Calculated properties

## CoPtNi2Si4 (No. 6), -1% biaxial strain parallel to (001)
DFT-r2SCAN results
maximum distance from Si to its first-shell neighbors: 2.585 Å
strain perpendicular to the (001) plane: 0.889 %

## Au4AgIn2Sn (Pmm2), -2.25% uniaxial strain along [100]
DFT-PBEsol results
atomic volume: 19.8 A^3/atom

## Ru3MnO8 (No. 12), -1.5% biaxial strain parallel to (001)
DFT-PBE results
atomic volume: 10.3 A^3/atom

## SrTiNi2P2 (No. 160)
DFT-PBEsol results
atomic volume: 16.7 A^3/atom

## AlGa3N2P2 (No. 156)
DFT-r2SCAN results
calculated energy gap: 0.00 eV

## Cs2GeF6 (Fm-3m)
PBE+D3 results
Voigt-Reuss-Hill Poisson ratio ν_VRH: 0.351
polycrystalline longitudinal sound velocity: 2.365 km s⁻¹
polycrystalline shear wave velocity: 1.133 km s⁻¹
θD from the mean sound velocity: 138.7 K

## K2NiF4-type K2CoF4
DFT-PBEsol results
magnetization M: 0.43 μ_B/atom

## V3Ge (No. 223), with the lattice vectors of V3Sn
LDA (VWN) results
electronic density of states near the Fermi level (within about 0.2 eV): 1.575 states/eV per atom